[r2SCAN] beta-brass (CuZn): ΔHf = -0.10 eV atom⁻¹; vs lab value: formation enthalpy -23 kJ/mol
[PBE+D3(BJ)] HgCdSe2 [P3m1]: ΔHf = -0.35 eV atom⁻¹
[PBEsol+D3] AgAuO2 [P-3m1] (remark: doubtful: it includes the strain energy of another functional's geometry): ΔHf = 0.26 eV atom⁻¹
[PBE] Re3Fe3Pd2 [Amm2, #38] (remark: doubtful: it includes the strain energy of another functional's geometry): ΔHf = 0.13 eV atom⁻¹
[PBE+U] MgNiHfO4 [P4_122, #91]: ΔHf = -2.94 eV atom⁻¹
[PBEsol] Ru2CoNiSi8 [Cm, #8]: ΔHf = -0.50 eV atom⁻¹
[LDA] ZrSnSe4 [P2/m, #10]: ΔHf = -0.79 eV atom⁻¹
[PBE] LaLiOS [P4/nmm, #129]: ΔHf = -2.48 eV atom⁻¹
[PBE] In2GaP2As [Imm2, #44] (remark: doubtful: it includes the strain energy of another functional's geometry): ΔHf = -0.28 eV atom⁻¹
[revTPSS] HgNO3 (mercurous nitrate) [R3m, #160] (remark: doubtful: it includes the strain energy of another functional's geometry): ΔHf = -0.05 eV atom⁻¹
[WC] AuCu3As2 [P-4m2]: ΔHf = 0.14 eV atom⁻¹
[LDA] HgCdSeTe [Pmm2, #25]: ΔHf = -0.30 eV atom⁻¹